With vdW-DF-cx, we obtain for a neutral Hg-site vacancy (next to 4 Te) in HgZn2SeTe2 in P3m1, No. 156 (36 atoms per supercell, pure elements as reference) (remark: doubtful: it includes the strain energy of another functional's geometry) a formation energy E_f of 1.21 eV.
With r2SCAN+rVV10, we obtain for Sr replacing K in K2NaAlP2 in Ibam, No. 72 (1/8 substitution) (remark: doubtful: the moment doesn't fit the electron count, so bands are partly filled on this k-mesh) a total magnetization of the cell of 0.778 μB and a highest spin moment of any atom of 0.084 μB.
With r2SCAN-L, we obtain for Pd8Ga2Ge in Immm an average DOS within approximately ±0.4 eV of the Fermi level of 0.429 states/eV per atom.
Calculations on a neutral Se-on-W antisite defect (site 2 of 2) in NbW3S6Se2 in P-6m2, No. 187 (36 atoms per supercell, pure elements as reference) with r2SCAN+rVV10 yield a formation energy E_f of 5.83 eV.
Calculations on NbAu in P4/mmm, No. 123 with r2SCAN yield an average DOS within approximately ±0.2 eV of the Fermi level of 0.750 states/eV per atom and an average vF of 5.932 10⁵ m/s.
With r2SCAN, we obtain for a neutral Se-on-Pd antisite defect in Ba4PdSeI2 in P2/m, No. 10 (periodic cell with 32 atoms) an average DOS within approximately ±0.4 eV of the Fermi level of 0.655 states/eV per atom.
With PBEsol, we obtain for delafossite RhPdO2 an average DOS within approximately ±0.4 eV of the Fermi level of 0.294 states/eV per atom.
Calculations on Cd5HgS3Se3 in Cm, No. 8 with evGW0@PBEsol yield a calculated width of the largest electronic gap close to EF of 0.995 eV and a calculated gap between the highest occupied and lowest unoccupied levels of 0.995 eV.
Calculations on the CaPd2In7 (100) surface in I4/mmm, No. 139 (film thickness 4.6 Å) with HSE06 yield an average DOS within approximately ±0.2 eV of the Fermi level of 0.578 states/eV per atom.
With PET-OMAD-S (machine-learned potential), we obtain for Sb substituting for Se (site 4 of 7) in Hf3Ta2S3Se7 in P3m1 (1 in 21) (remark: doubtful: it includes the strain energy of another functional's geometry) a substitution energy E_sub of 2.31 eV.
Calculations on TaMoCo3Al7 in P1, No. 1 with r2SCAN+rVV10 yield an average DOS within approximately ±0.4 eV of the Fermi level of 0.660 states/eV per atom.
With HSE06, we obtain for In substituting for Sn in SnGe2 in I41/amd (1 in 10) a substitution energy E_sub of 0.46 eV.
With r2SCAN, we obtain for the orthorhombic antiperovskite Sr3SiO (001) surface (film thickness 10.6 Å) an EA of 1.61 eV.
Calculations on Hf4ZrSnN8 in Amm2 with HSE06 yield a calculated electronic band gap of 0.98 eV.
With r2SCAN, we obtain for the (10-10) surface of In in P63/m (10.1 Å film) a calculated electronic band gap of 0.00 eV. In experiments on bulk In (I4/mmm), the band gap is 0 eV (a metal, no gap).
With rMS-RPBEl, we obtain for the (010) surface of MgCd3HgTe5 in Cm (4.6 Å film) an IP of 5.34 eV.
With r2SCAN+rVV10, we obtain for the Zr4CoPd (101) surface in P4/mcc, No. 124 (film thickness 8.3 Å) an average DOS within approximately ±0.2 eV of the Fermi level of 1.043 states/eV per atom.
Calculations on the TiSiGe (001) surface in P2/c, No. 13 (film thickness 4.2 Å) with r2SCAN yield a nearest-neighbor distance averaged over all atoms of 2.488 Å, a distance between the top and bottom atomic planes of the slab of 3.250 Å and a minimum nearest-neighbour distance of 2.399 Å.
Calculations on a (11-20)-cut slab of SrMgZn2Ge2 (thickness ≈ 9 Å, indices referred to the ordered cell, Ag substituted for the outermost Zn) with MS1 yield a work function of 3.81 eV.
With HSE06+D3(BJ), we obtain for Ga8TeSe6S in P3m1, No. 156 a calculated width of the largest electronic gap close to EF of 1.250 eV and a calculated gap between the highest occupied and lowest unoccupied levels of 1.250 eV.
With r2SCAN, we obtain for a neutral H interstitial in K5PtAuO2 in P4/mmm (36-atom cell) a total magnetization of the cell of 1 μB and a highest spin moment of any atom of 0.126 μB.
Calculations on In substituting for Nb in NbAu2 in P6/mmm (1 in 9) with HSE06 (remark: doubtful) yield a substitution energy E_sub of 0.99 eV.
With HSE06, we obtain for the In5As3Sb2 (100) surface in C2/m, No. 12 (film thickness 9.3 Å) (remark: doubtful: it includes the strain energy of another functional's geometry) an E_surf of 0.41 J/m2.
With LDA, we obtain for the Ni2MnGa (100) surface in I4/mmm, No. 139 (film thickness 7.5 Å) a work function of 4.80 eV.
Calculations on IrPt4 in I4/m, No. 87 with PBEsol yield an average DOS within approximately ±0.4 eV of the Fermi level of 1.401 states/eV per atom.
Calculations on a neutral Se vacancy (next to 4 Pb and 2 Sn) in Pb2SnS2Se in Pm (24-atom cell, from the pure elements) with MACE-MPA-0 (machine-learned potential) yield a formation energy E_f of 1.97 eV.
With LDA, we obtain for Se replacing Cl (site 2 of 2) in nickel chloride in P63mc, No. 186 (1/16 substitution) a calculated gap between the highest occupied and lowest unoccupied levels of 0.000 eV.
With evGW0@PBEsol, we obtain for a neutral S vacancy in Rb2Ni3S4 in Fmmm (36-atom cell) a calculated width of the largest electronic gap close to EF of 1.673 eV and a calculated gap between the highest occupied and lowest unoccupied levels of 1.673 eV.
Calculations on Ru7Co in P-6m2, No. 187 with HSE06 yield an average DOS within approximately ±0.4 eV of the Fermi level of 0.658 states/eV per atom, a spin polarization around the Fermi energy of -5.19 % and a highest spin moment of any atom of 2.178 μB.
With PBEsol+DMFT, we obtain for a (110)-cut slab of molybdenum dioxide (approximately 10 Å thick) a max. long-lived d moment (PM state) of 0.296 μB, a largest instantaneous d-shell magnetic moment of 1.684 μB and a mass enhancement factor of 1.249.
Calculations on Ta4CrMn in P4/mmm, No. 123 with r2SCAN yield a mean atomic volume of 15.7 A^3/atom.
With r2SCAN50, we obtain for BeHg3Te3S in Pm, No. 6 (remark: doubtful: it includes the strain energy of another functional's geometry) an energy of mixing ΔE_mix (reference states: BeHg3Te4 and BeHg3S4, both in space group Amm2) of 33.05 meV per atom.